DFT results

gas-phase dissociative ionization e⁻ + SiCl(OEt) → Si(OEt)⁺ + Cl + 2 e⁻; r²SCAN-D4//ωB97X-D3(BJ) (remark: not checked against measurements); thermochemical threshold energy at 0 K 10.87 eV